At the PET-OMAD-S (machine-learned potential) level, BaAgAuS2 (Cmme) shows a cell volume per atom of 22.2 Å3/atom. According to LAK, InAlSb2 (P-4m2) (+0.8% biaxial strain in the (001) plane) has a cell volume per atom of 34.3 Å3/atom.